r2SCAN predicts that WNiPd [Cmcm] has a states at the Fermi level of 0.60 per eV per atom. r2SCAN predicts that Ni2ZrSb [P63/mmc] has a states at the Fermi level of 0.71 per eV per atom.